r2SCAN gives Ba4Mg(CN2)4F2 in P21/c, No. 14 a density-of-states mass of conduction electrons of 2.8 mₑ, an effective DOS Nc (T = 300 K) of 1.2e+20 cm^-3, an energy difference between the first and second conduction bands of 0.01 eV, a hole effective mass mh* of 2.3 mₑ, a hole DOS mass mdh of 2.3 mₑ and a 300 K effective density of valence-band states NV of 8.6e+19 cm^-3.
r2SCAN+rVV10 predicts that Rb2Po5 in C2/m, No. 12 has an electric field gradient Vzz at Rb of -1.64 ×10²¹ V/m², a Rb quadrupolar asymmetry parameter ηQ of 0.09, a modulus of the rubidium nuclear quadrupole coupling e²Qq/h of 5.28 MHz and a highest nuclear quadrupole resonance frequency of rubidium of 2.65 MHz.
r2SCAN+rVV10 gives Rb2OsBr5Cl in I4mm, No. 107 a modulus of the chlorine nuclear quadrupole coupling e²Qq/h of 31.5 MHz and a highest nuclear quadrupole resonance frequency of chlorine of 15.8 MHz.
r2SCAN predicts that MgAm2(BO3)2 in C2/m, No. 12 has a modulus of the boron nuclear quadrupole coupling e²Qq/h of 2.54 MHz and a highest nuclear quadrupole resonance frequency of boron of 1.27 MHz.
r2SCAN predicts that Zr3Cu4Si2 in P-62m, No. 189 has a formation energy of -0.6 eV/atom.
r2SCAN+U predicts that Ra2YPuO6 in Fm-3m has a mean Bader effective charge QB of Ra of 1.61 e, a mean Bader effective charge QB of Y of 2.21 e, a mean Bader effective charge QB of Pu of 2.56 e and a mean Bader effective charge QB of O of -1.33 e.
r2SCAN gives SrCaSi2 in Amm2 (remark: metallic, and in good metals electrons carry most of the heat) a ratio of bulk to shear moduli (K/G) of 1.40, a longitudinal wave velocity of 5.77 km/s, a speed of sound (transverse waves) of 3.49 km/s, a mean sound velocity vm of 3.86 km/s, a Debye temperature of 389 K and a minimum phonon thermal conductivity of 0.81 W m-1 K-1.
r2SCAN+U predicts that CaCrB3O7 in Cmme, No. 67 has an effective mass of electrons along the crystallographic c axis of 1.1 mₑ and an effective electron mass in the a direction of 1.7 mₑ.